First-principles data

HSE06 run on monoclinic gallium(III) oxide, bismuth substituting for gallium (Bi_Ga), charge +1, spin 1/2, on the Ga site with 6 O at a mean 2.00 Å, about Cs symmetry, nucleus: Ga with 6 O at 1.91 to 2.12 Å, 3.16 Å from the atom with the most spin, mean of 2 alike (remark: the isotropic part lacks core polarization) finished: ⁶⁹Ga principal hyperfine coupling constant (smallest in magnitude) = -12.6 MHz, middle principal value of A(⁶⁹Ga) by magnitude = -13.3 MHz, ⁶⁹Ga A-tensor eigenvalue of largest magnitude = -13.6 MHz
HSE06 run on wurtzite GaN [P63mc], Mn on Ga's site next to interstitial F, charge -1, spin 2, about Cs symmetry, nucleus: Ga with 4 N at 1.89 to 1.96 Å, 3.22 Å from the atom with the most spin, mean of 2 alike (remark: the isotropic part lacks core polarization) finished: ⁶⁹Ga principal hyperfine coupling constant (smallest in magnitude) = 8.12 MHz, middle principal value of A(⁶⁹Ga) by magnitude = 9.08 MHz, ⁶⁹Ga A-tensor eigenvalue of largest magnitude = 10.6 MHz